Calculations on the C54 TiSi2(001)/bilayer-graphene coincidence interface with Al at a substitutional Si site (one solute atom per 0.59 nm², matched at 1:4 surface cells, rotated by 0.1°, graphene strained by -2.8% and -3.4%, with a the shortest axis and c the longest) with r2SCAN+rVV10 (remark: not checked against measurements; an idealized interface, with no sites tried inside the graphene; the fracture surfaces are metastable) yield an EFS^seg, bulk TiSi2 substitutional site to TiSi2 fracture surface (negative if bound) of -0.51 eV.
Calculations on Co substituting for Si at the coincidence interface of C54 TiSi2(001) with Ti-terminated TiN(111) (one solute atom per 1.38 nm², matched at 7:19 surface cells, rotated by 4.2°, TiN strained by -3.1% and -3.6%, with a the shortest axis and c the longest) with DFT-r2SCAN (remark: not checked against measurements; an idealized interface, with no sites tried inside the TiN; may depend strongly on the coverage; the host has moments that may be an artifact; the interface was relaxed in a higher electronic state; the conductor would break within itself first) yield an impurity segregation energy to the cleaved TiN face from substitutional solution in bulk TiSi2 (negative favours segregation) of -0.28 eV.
With DFT-r2SCAN, we obtain for an atom of cobalt in place of silicon at the coherent boundary between the (001) face of C54 TiSi2 and the O-terminated (0001) face of α-quartz SiO2 (one solute atom per 0.59 nm², matched at 1:1 surface cells, rotated by 0.1°, SiO2 strained by -2.9% and -3.4%, with a the shortest axis and c the longest) (remark: not checked against measurements; an idealized interface, with no sites tried inside the SiO2; may depend strongly on the coverage; the host has moments that may be an artifact; the conductor would break within itself first; the fracture surfaces are metastable; the bare oxygen-rich face may have a lower form) an EFS^seg, bulk TiSi2 substitutional site to TiSi2 fracture surface (negative if bound) of -2.31 eV.